Calculated properties

| Formula | Case | Method | Remark | Result |
|---|---|---|---|---|
| Ru(0001), with a quarter layer of O in hcp hollows (2×2) | surface Ru atom (bonded to H and 9 Ru; 1.2 Å below the adsorbate-free surface's top heavy atom; one of 2 alike) beside reacted GaEt3 (split into C4H10Ga (on Ru) and C2H5 (on Ru)), coverage 0.99 per nm² | r2SCAN+rVV10 | other products may be lower | bond length Ru-H 2.02 Å; shortest bond length Ru-Ru 2.57 Å; longest bond length Ru-Ru 2.71 Å |
| single gas-phase pair of neutral Zr atoms | most stable electronic state found within the spin-unrestricted approach | scalar-relativistic r2SCAN | - | expectation value of S² (1.4 Å apart) 1.01; expectation value of S² (1.5 Å apart) 1.01; expectation value of S² (1.6 Å apart) 1.01; expectation value of S² (1.8 Å apart) 1.01; expectation value of S² (2 Å apart) 2.01; expectation value of S² (2.2 Å apart) 2.01 |